DFT results

a slab model of the monoclinic HfO2 (010) surface (P21/c, free-standing, 6 cation layers) (3 H2O adsorbed on each surface per 26 Å² cell) was studied in LDA on r²SCAN+rVV10 geometries (remark: not checked against measurements; some molecules are loosely bound and turn easily; sensitive to the arrangement of H), where its abs(E_vac(top face) − E_vac(bottom face)) equals 0.02 eV.